DFT results

Fe3Al2B2 (110) [Cmmm, orthorhombic], 8.5 Å film; r²SCAN; density of states within about 0.2 eV of the Fermi level 0.449 states/eV per atom; spin polarisation near the Fermi level -18.31 %; largest spin moment on one atom 2.591 μB
Rh2Ni3 (001) [Immm, orthorhombic], 19.2 Å film; WC; density of states within about 0.2 eV of the Fermi level 1.816 states/eV per atom; spin polarisation near the Fermi level -27.70 %; largest spin moment on one atom 0.798 μB
Ti5Te4 (101) [I4/m, tetragonal], 13.8 Å film; r²SCAN; density of states within about 0.2 eV of the Fermi level 0.873 states/eV per atom
Ag4In (10-11) [R-3m, rhombohedral], 7.7 Å film; HSE06; density of states within about 0.2 eV of the Fermi level 0.299 states/eV per atom
L12 Fe3Ga (311), 6.5 Å film; r²SCAN; density of states within about 0.2 eV of the Fermi level 0.656 states/eV per atom; spin polarisation near the Fermi level -43.42 %; largest spin moment on one atom 3.006 μB
CaZn2GaAl (100) [Imm2, orthorhombic], 12.2 Å film; PBEsol (remark: doubtful); density of states within about 0.2 eV of the Fermi level 0.424 states/eV per atom
Zr2Co2Al (100) [P4/mbm, tetragonal], 3.4 Å film; HSE06; density of states within about 0.2 eV of the Fermi level 0.512 states/eV per atom
HfAgZn (100) [I4mm, tetragonal], 7.6 Å film; mBEEF; density of states within about 0.2 eV of the Fermi level 0.753 states/eV per atom